phonons alone in PBEsol, at 300 K predicts that SrPd3Be2 [P6/mmm] has an electron λ_mfp(300 K) of 16.6 nm. phonons alone in PBEsol, at 300 K gives HfSi4Ti [Amm2, no. 38] an electron λ_mfp(300 K) of 14.8 nm. phonons alone in PBEsol, at 300 K gives Ca3Cd2In [P4/mmm, no. 123] an electron λ_mfp(300 K) of 8.1 nm. phonons alone in PBEsol, at 300 K predicts that Pt5HgAs [P4/mmm] has an electron λ_mfp(300 K) of 11.5 nm. phonons alone in PBEsol, at 300 K predicts that Al2LuSi2 [P-3m1, no. 164] has an electron λ_mfp(300 K) of 14.4 nm. phonons alone in PBEsol, at 300 K predicts that CeNOsP [P4/nmm, no. 129] has an electron λ_mfp(300 K) of 9.1 nm. phonons alone in PBEsol, at 300 K gives Ag3Li [Pm-3m, no. 221] an electron λ_mfp(300 K) of 30.9 nm. phonons alone in r2SCAN, at 300 K gives Al2IrRh [P4/mmm, no. 123] an electron λ_mfp(300 K) of 61.8 nm. phonons alone in PBEsol, at 300 K predicts that NiPdZn2 [I4/mmm, no. 139] has an electron λ_mfp(300 K) of 29.5 nm. phonons alone in r2SCAN, at 300 K gives CFLa2 [R-3m, no. 166] an electron λ_mfp(300 K) of 5.5 nm. phonons alone in PBEsol, at 300 K predicts that MoP2 [Cmc21] has an electron λ_mfp(300 K) of 17.0 nm. phonons alone in PBEsol, at 300 K gives Al3MgRh4 [P4/mmm, no. 123] an electron λ_mfp(300 K) of 60.8 nm.